Simulation summary

crystal  symmetry  functional  result
PbTcO4F  C2/m  r2SCAN+rVV10  computed direct gap E_g^dir 2.74 eV; computed E_gap with SO coupling 2.54 eV
CoCs₂NpO₆  I4/mmm  r2SCAN+U shifted to the HSE06 gap  computed optical absorption onset relative to E_g 0.62 eV; optical absorption edge at 10 μm⁻¹ (direct transitions only) 2.69 eV; direct optical absorption coefficient α at λ = 589 nm 0.011 per μm; ideal solar cell efficiency for a 0.5 μm thick absorber with direct absorption only 7.9 %
Fe₁₃Pt₃  Amm2  r²SCAN  D(E_F) 0.53 per eV per atom
MgNiZn  Imma  r²SCAN  D(E_F) 0.42 per eV per atom
Ca3Au7Si4  Imm2  r²SCAN  interband part of Im ε(ω) at a photon energy of 3 eV 15; interband part of Im ε(ω) at a photon energy of 5 eV 5.6
Rh₂SbSc  I4/mmm  r²SCAN  reflectance at a wavelength of 450 nm 46 %; reflectance at a wavelength of 550 nm 52 %; reflectance at a wavelength of 633 nm 54 %; reflectance at a wavelength of 650 nm 54 %
In₇Ir₂Zr  I4/mmm  r²SCAN  V_zz(Zr) -2.93 ×10²¹ V/m²; Zr-site field-gradient asymmetry parameter 0.00; Zr quadrupolar coupling constant C_Q (absolute value) 12.5 MHz; highest pure quadrupole resonance frequency of zirconium 3.74 MHz
CuLaS₂SeSn  Cmcm  r²SCAN  VB1–VB2 splitting 0.00 eV
In₂Mg₃Sn₃  Immm  HSE  computed E_g 0.00 eV
PdSc₃Zn₂  P-3m1  r²SCAN  Drude plasma energy ħΩ_p 4.55 eV; Fermi velocity v_F (rms) 4.84 ×10⁵ m/s; ρ·λ 12.0 ×10⁻¹⁶ Ω m²; smallest intraband plasma frequency 4.11 eV; Drude plasma energy (maximum over directions) 4.76 eV; ρ_0λ along the best axis 11.1 ×10⁻¹⁶ Ω m²
Cu₂Pd₉Sn  P4/mmm  r²SCAN  reflectance at a wavelength of 450 nm 59 %; reflectance at a wavelength of 550 nm 64 %; reflectance at a wavelength of 633 nm 68 %; reflectance at a wavelength of 650 nm 69 %
Ag₂GaPdSc₄  R-3m  r²SCAN  mean atomic volume 19.1 Å³ per atom